Calculated properties

Calculations on monoclinic lanthanum lutetium oxide (space group C2/m) with DFT (PBEsol) yield a reciprocal of the direction-averaged inverse hole effective mass of 2.132 m_0. Calculations on tetragonal Ga2AlPAs2 (space group I-4m2) with r2SCAN meta-GGA yield a reciprocal of the direction-averaged inverse hole effective mass of 0.205 m_0. With DFT (PBE), we obtain for cubic zirconium silicate (space group F-43m) (lattice fixed to that of GeSiO4) (remark: doubtful) a reciprocal of the direction-averaged inverse hole effective mass of 3.234 m_0. With DFT (PBEsol), we obtain for monoclinic SnGe3Si2N8 (space group Pm) (+0.8% axial strain in the [100] direction) (remark: doubtful) a reciprocal of the direction-averaged inverse hole effective mass of 1.694 m_0. Calculations on Ge5Si (space group Imm2) with DFT-LDA yield a reciprocal of the direction-averaged inverse hole effective mass of 0.093 m_0. With rev-vdW-DF2, we obtain for hexagonal In2PI (space group P-6m2) a reciprocal of the direction-averaged inverse hole effective mass of 0.789 m_0. With DFT (PBE), we obtain for monoclinic K3TaNb2O9 (space group Cm) (under biaxial strain of -1% in the (100) plane) (remark: doubtful) a reciprocal of the direction-averaged inverse hole effective mass of 1.531 m_0. Calculations on tetragonal ScGaAl2N4 (space group P-42m) (+0.75% [001]/[100] shear strain) with GLLB-SC (remark: doubtful) yield a reciprocal of the direction-averaged inverse hole effective mass of 2.311 m_0.